a vacancy of Se in free-standing monolayer WSSe (Janus 2H) / rev-vdW-DF2 (remark: such values missed their lab check) / acceptor level (0/−) above E<sub>v</sub> 1.60 eV / acceptor level (0/−) below E<sub>c</sub> 0.14 eV / position of the 0/-1 defect transition level relative to E<sub>vac</sub> -4.04 eV
hydroxylated m-HfO<sub>2</sub>(-111) with terminal and bridging OH coverages of 2.3 and 2.3 nm⁻², surface O atom (bonded to 3 Hf, and to Zr of the adsorbate; 1.5 Å below the adsorbate-free surface's top heavy atom) beside the adsorbed product of the step O-H* + ZrCl4 → O-ZrCl3* + HCl, surface concentration Γ = 0.76 nm⁻² / HSE06 ΔSCF on r²SCAN+rVV10 geometries (remark: its lab check passed, but had no case like this; the product may have lower forms) / O 1s BE (vs. E<sub>vac</sub> of the adsorbate-free surface, one-point calibration to experiment) 535.12 eV / O 1s core-level shift with respect to the substrate line -0.07 eV
wz-ZnO:Li,Ga with 4.17% Li and 4.17% Ga as percentages of all cation sites, zero stress, single Zn<sub>44</sub>Li<sub>2</sub>Ga<sub>2</sub>O<sub>48</sub> SQS, monodomain state / PBEsol (remark: not checked against measurements) / e<sub>33</sub> 1.23 C/m² / e<sub>31</sub> -0.63 C/m² / e<sub>15</sub> -0.48 C/m² / thin-film piezoelectric stress constant e31,f (clamped) -1.24 C/m²
initially bare Si(100), with buckled dimers (p(2×2)), then modified (added F: 16.9 per nm²), recoil ejection of SiF3 from the surface, kick along the outward normal to the group SiF3 as a whole, which has 1 Si-Si bond to the surface and whose Si lies 0.67 Å below the highest atom, 1.18 nm² cell at 0 K / r²SCAN molecular dynamics (remark: not checked against measurements) / kinetic energy left in the outward centre-of-mass motion of SiF<sub>3</sub> once free of the surface, estimated for a recoil of 4.183 eV 0.19 eV / kinetic energy left in the outward centre-of-mass motion of SiF<sub>3</sub> once free of the surface, estimated for a recoil of 4.413 eV 0.45 eV